Computed values

| Compound | Symmetry | System | Method | Remark | Result |
|---|---|---|---|---|---|
| the gas-phase dissociation La(SMe)3⁻ → La(SMe)2 + SMe⁻ | - | - | ωB97M-V//ωB97X-D3(BJ) | not checked against measurements | energy change on dissociation at 0 K 2.97 eV |
| Y-doped m-ZrO₂ (P21/c, 6.25% cation substitution, 1.56% of O sites vacant for charge compensation, dopants filling successive cation planes normal to the polar-phase c axis) | - | stress-free, Zr30Y2O63 cell | r²SCAN+rVV10 | - | mean Z* of Y 3.95 e; mean Z* of Zr 5.26 e; mean Z* of O -2.63 e |
| Ru (ruthenium metal) | Fm3̄m | Ru-site Te at the (111) ISF, relative to its site in the bulk | RPBE on rescaled r²SCAN geometries (VASP) | not checked against measurements; the reference site may not be converged | site energy at 1.1 Å from the fault center (hexagonal stacking) 0.795 eV; segregation energy in a cubic-stacked layer 3.2 Å from the fault centre 0.272 eV; segregation energy in a cubic-stacked layer 5.4 Å from the fault centre -0.024 eV |
| low-density amorphous structure of InGaZnO₄ at 5.53 grams per cubic centimetre | - | O atom (neighbours Zn at 1.91 Å (which has 4 O), Zn at 2.04 Å (5 O), Zn at 2.06 Å (4 O), In at 2.14 Å (6 O)), defect-free, quenched sample 1, 1 eV broadening, energy scale calibrated to ZnO's measured peak | r²SCAN with a full core hole | such values missed their lab check; a learned potential made the glass | rising-edge energy at 0.25 Mb in the O K-edge absorption spectrum 532.00 eV; spectral centroid Ec of the oxygen K-edge absorption in the range 528 to 548 eV 538.42 eV; X-ray absorption peak energy Ep (O K edge, 1st of 4 peaks) 534.2 eV; O K-edge photoabsorption peak location (no. 2 of 4) 539.0 eV; E_peak (O K-edge absorption, peak 3 of 4) 543.3 eV; energy position of peak 4 of 4 in the O K-edge X-ray absorption near-edge structure 546.1 eV |
| GeClI₂ + I⁻ channel of DEA to gaseous GeClI₃ | - | - | r²SCAN-D4//ωB97X-D3(BJ) | not checked against measurements | thermodynamic threshold (T = 0 K) -0.76 eV |
| an O vacancy in a stack of amorphous Al2O3 between Pt(111) electrodes | - | 7.5 Å from the electrode's outer plane at interface 1, in the amorphous Al2O3, at a site bonded to 3 Al, 9.9×10¹³ per cm² | r²SCAN | one site in one model; includes another atom's leaving its site | electrons donated by the defect to the electrode (Bader) 1.14; d_min(Al–Al) across the vacancy 3.28 Å |
| HNMe2 adsorbed on TiN(111), with a full layer of O in the places of the next N, and H on one O in three | - | coverage 1.08 per nm², intact | rev-vdW-DF2 | an idealized termination; at best metastable, as a reacted form is lower in r2SCAN+rVV10 | shortest bond from adsorbate N to surface H 1.32 Å |
| HCHO adsorbed on the bare (0001) facet of Co | - | coverage 1.19 per nm², intact | rev-vdW-DF2 | - | shortest bond from adsorbate C to surface Co 1.97 Å |